Calculated properties

SrTiO3 (No. 160), +2.25% biaxial strain in (11-20), no Poisson relaxation / rev-vdW-DF2 (remark: doubtful: the cells may differ in a second way, such as a distortion that only some of them made, so their differences needn't come from the stated change) / strain energy: 12.72 meV/atom
zincblende CoN, uniaxial strain ε = -1.2% along [111] / PET-OMAD-S (machine-learned potential) / strain energy: 0.441 meV/atom / tension-positive uniaxial stress: -1.375 GPa
Hf2ZrNbO8 (Pmm2), -1.2% uniaxial strain along [001] / DFT (PBEsol) / strain energy: 1.738 meV/atom / tension-positive uniaxial stress: -3.974 GPa
β-PbF2, -1.5% equibiaxial strain in (111) / DFT-LDA / strain energy: 2.460 meV/atom / average in-plane stress (σxx + σyy)/2 (tensile > 0): -1.649 GPa
MnPtGa (No. 194), uniaxial strain ε = +0.5% along [1-100] / PET-OMat-S (machine-learned potential) / strain energy: 0.130 meV/atom / tension-positive uniaxial stress: 0.587 GPa
BaZrPI (No. 160), -2.4% equibiaxial strain in (10-10) / DFT (PBEsol) / strain energy: 7.328 meV/atom / average in-plane stress (σxx + σyy)/2 (tensile > 0): -1.812 GPa
Ge2BiSbTe5 (No. 160), +3% shear deformation between [11-20] and [0001] / optB88-vdW / strain energy: 0.870 meV/atom / σ_shear: 0.260 GPa
CuPt-ordered GaAlAs2 (No. 160), uniaxial strain ε = -1.5% along [0001] / PET-OMat-S+D3(BJ) (machine-learned potential) / strain energy: 2.047 meV/atom / tension-positive uniaxial stress: -1.877 GPa
Ba2SrPbO (No. 123), +3.6% equibiaxial strain in (001) / DFT (PBE) (remark: doubtful) / strain energy: 13.04 meV/atom
rhombohedral perovskite KNbO3, +1.6% equibiaxial strain in (0001) / PET-OMAD-S (machine-learned potential) / strain energy: 5.412 meV/atom / average in-plane stress (σxx + σyy)/2 (tensile > 0): 4.053 GPa
zincblende InSb, uniaxial strain ε = +0.5% along [111] / PBE+D3 / strain energy: 0.166 meV/atom / tension-positive uniaxial stress: 0.313 GPa
rock-salt CsBr (Fm-3m), -4.5% biaxial strain in the (001) plane / MACE-MPA-0 (machine-learned potential) / strain energy: 20.54 meV/atom / average in-plane stress (σxx + σyy)/2 (tensile > 0): -1.740 GPa
Ti3Nb2N5 (No. 166), -3.6% equibiaxial strain in (10-10) / PET-MAD-S 1.6 (machine-learned potential) / strain energy: 33.61 meV/atom / average in-plane stress (σxx + σyy)/2 (tensile > 0): -15.47 GPa
orthorhombic perovskite SrNbO3, +3.6% shear deformation between [010] and [100] / CHGNet 0.3.0 (machine-learned potential) / strain energy: 1.998 meV/atom / σ_shear: 1.296 GPa
In3GaS6 (No. 146), uniaxial strain ε = +1.5% along [11-20] / DFT (PBE) / strain energy: 1.069 meV/atom / tension-positive uniaxial stress: 1.086 GPa
WSSe, sheet, -1.6% biaxial strain in its plane / Stillinger-Weber (force field) / strain energy: 7.431 meV/atom / avg. in-plane σ2D (tension > 0): -2.590 N/m